Computed values

ZnPbSeTe [P3m1, no. 156] / PBEsol / mh* (harmonic average over directions) 0.345 m_0
TaNbPt [P4/nmm] / LAK / volume 18 Å^3/atom
BeCu2SiS4 [I-42m] / PET-OMAD-S (machine-learned potential) / volume 16 Å^3/atom
In₂NP [P3m1, no. 156], P3m1 order with 50% unlike pairs / HSE06 / calculated bandgap energy 0.0 eV
CaMg₂S₃ [C2/c, no. 15] / PBEsol / mean high-frequency relative permittivity 5.492 / n∞ (orientational average) 2.344
RbCd₄P₂As [R-3m, no. 166] / PET-OMat-S (machine-learned potential) / VRH shear modulus G 20.72 GPa / modulus of elasticity (Hill average) 52.10 GPa / stiffness matrix element C11 76.98 GPa / stiffness matrix element C12 25.49 GPa / stiffness matrix element C13 20.01 GPa / stiffness matrix element C33 47.35 GPa
Mo₃Pt₁₂Al [P4/mmm, no. 123], on the lattice of Cr3Pt12Al / r²SCAN / total magnetic moment per atom 0.3 Bohr magnetons per atom
Hf2NbTe6 [C2/m] / LDA / calculated bandgap energy 0.0 eV
33R-SiC, -2.4% biaxial strain in the (10-10) plane / r²SCAN / mh* (harmonic average over directions) 0.579 m_0 / strain energy 22.50 meV/atom / average of the two in-plane principal stresses (tension taken as positive) -15.00 GPa [lab value: unstrained SiC (α, P63mc): hole mass = 1 m_e (weighted average)]
NbRe₃S₄Se₄ [P-6m2, no. 187] / r²SCAN+D3(BJ) / heat of formation -0.5 eV atom⁻¹
Li₄MnTe₄ [I-42m, no. 121] / SCAN / total magnetic moment per atom 0.3 Bohr magnetons per atom
Re2S2TeSe [Imm2] / HSE06 (remark: doubtful: it includes the strain energy of another functional's geometry) / heat of formation -0.5 eV atom⁻¹